compound  space group  system  theory  remark  result
amorphous phase of In-Ga-Zn-O with 5:1:3 cation stoichiometry  -  O atom (bonded to 2 In and 2 Zn; 3.29 Å from the defect) at an O vacancy (charge 0; the missing O was bonded to 1 Ga and 2 Zn; nearest metals Ga at 1.6 Å, Zn at 1.7 Å, Zn at 1.8 Å, In at 3.0 Å and Ga at 3.4 Å)  HSE06 on r2SCAN geometries  such values missed their lab check; a learned potential made the glass  electric quadrupole coupling constant C_Q of the O-17 nucleus -1.75 MHz
silicon-rich amorphous SiN:H containing 13 at.% hydrogen (modeled as Si52N56H16)  -  reaction Si-N + H2O → Si-OH + H-N of one molecule with one Si-N bond, lowest found in a search over such bonds  PBE0-D3(BJ) on r2SCAN+rVV10 geometries  barely checked against measurements; the glass is a bond-switching model; probably about 0.2 eV too low, to judge by coupled cluster on molecules  TS energy (relative to the isolated molecule and bare glass) -0.15 eV
cubic ZnS  F-43m, cubic  interstitial Frank partial, Burgers vector 1/3⟨111⟩, line along ⟨110⟩, fault plane (111), lowest core structure found, dipole array with cores 19 Å apart  r2SCAN  not checked against measurements  minimum bond angle at the S core 88 deg; max. bond angle, S dislocation core 128 deg; lowest Voronoi volume change per atom with respect to the bulk, S core -9.9 %; max[(V_Voronoi − V_bulk)/V_bulk] over atoms at the S core 9.3 %
amorphous SiO2 with 4.1 F per nm²  -  etch step (*O)SiF3 + CF4(g) → *OCF3 + SiF4(g) (CF4 breaking the last Si-O back bond; once the site has reacted with 1 HF), at the Si that starts bonded to F at 1.56, F at 1.57, F at 1.57 and O at 1.61 Å, whose 1.61 Å bond breaks, 1.45 nm² cell  HSE06-D3(BJ)//r2SCAN+rVV10 with a CCSD(T) cluster correction  r2SCAN+rVV10 missed its lab check on barriers; one patch of a glass that a learned potential made; one site of one small amorphous model; the surface is metastable, as it has a lower form  activation energy from the adsorbed state 3.37 eV; transition-state energy relative to the separated reactants 3.25 eV; reverse barrier from the adsorbed products 3.47 eV; overall energy barrier (largest increase from any state to a subsequent one, including desorption) 3.37 eV
reaction of adsorbed Ir(CH2CHCH2)2 with adsorbed H to give adsorbed Ir(CH2CHCH2) and CH3CHCH2 on silicon-terminated IrSi(011) (lattice constants b < a < c)  -  -  rev-vdW-DF2  the saddle is only one stage's, and another may be higher; DFT didn't follow the whole path  stretched Ir-C bond length in the TS geometry (bond breaking) 2.17 angstrom; length of the forming C-H bond in the transition state 1.60 angstrom; abs(ν_imag) at the TS, rigid slab 843 1/cm; net Bader charge of the adsorbate at the transition state -0.39 e; ZPE(TS) − ZPE(reactant state) -0.09 eV
perovskite CaTiO3 with 1 Ca replaced by La and 1 Ti by Al in a supercell of 8 formula units  -  one quasi-random cell, stress-free, space group P1, pseudocubic axes a ≤ b ≤ c  LDA  not checked against measurements  cell length a 3.765 angstrom; b lattice parameter 3.769 angstrom; c lattice parameter 3.775 angstrom; V/Z 53.55 Å3; mean metal–anion–metal bridging angle between octahedra 155.0 deg; max. cell-angle deviation from 90° 0.8 deg
wurtzite Al0.67Sc0.33N(0001) thin-film capacitor with its top and bottom Al(111) electrodes shorted together  -  8 cation planes thick, ordered alloy with zigzag chains of the rarer cation, fcc Al strained to fit the film, abrupt single-domain model, with 1 N removed and 1 O added for each outermost cation at its top interface, polarized toward the top interface  r2SCAN+rVV10  not checked against measurements; an electrode reconstructed  mid-film ε_⊥ (vs. bulk clamped to the film's in-plane lattice) -0.8 %
an extra La atom in phosphosilicate glass with one P to eight Si  -  charge +1, mean over cells' lowest sites  r2SCAN  the glass is a bond-switching model  Bader charge of La 2.24 e; net magnetic moment (spin) 0 Bohr magnetons
BN  F-43m  interstitial B, charge 0, spin 1/2, about C2v symmetry  r2SCAN on HSE06 geometries  -  total spin population on the B atoms 0.41 electrons; total spin population on the N atoms 0.59 electrons
gas-phase reaction SiH2(NHtBu)2 + H2O → SiH(NHtBu)2(OH) + H2  -  -  transition-state theory on r2SCAN-D4//PBE0-D3(BJ)  not checked against measurements; the barrier from the reactants' complex may be much higher  log10 of the reaction frequency per molecule (s⁻¹) in 100 Pa of co-reactant at 200 °C -10.1; log10 of the reaction frequency per molecule (s⁻¹) in 100 Pa of co-reactant at 300 °C -8.0; log10 of the reaction frequency per molecule (s⁻¹) in 100 Pa of co-reactant at 400 °C -6.5
amorphous In2O3  -  O atom (bonded to 3 In; 1.84 Å from the defect) at interstitial H (charge +1; as a hydroxyl; nearest metals In at 2.7 Å, In at 2.7 Å, In at 2.8 Å, In at 3.1 Å and In at 3.3 Å)  r2SCAN  such values missed their lab check; a learned potential made the glass; includes a lasting rearrangement of the glass  electric quadrupole coupling constant C_Q of the O-17 nucleus -4.05 MHz; quadrupole asymmetry parameter η 0.67
4H-SiC  P63mc  Ti on Si's site next to a vacancy of C, on the hexagonal site of C and the quasi-cubic site of Si, net spin 0 μB at charge 0 and 1 μB at charge -1  r2SCAN + one-dimensional multiphonon theory with HSE06 coupling  the spin is unsure; a lower electronic state was found; from an extrapolated curve; such values missed their lab check badly, and real capture can be far faster  direct multiphonon electron capture cross-section at 300 K, charge state 0 1.1e-18 cm²